Mg30ZnCoO32 in #123
functional: r²SCAN+U
site moments (Co): 2.61 μB

CaMgNiF6 in #163
functional: r²SCAN+U
site moments (Ni): 1.75 μB
site moments (F): 0.03 μB